## GaAl2In3N6 (C2/m)
DFT (PBEsol) results
remark: doubtful
formation energy: -0.28 eV per atom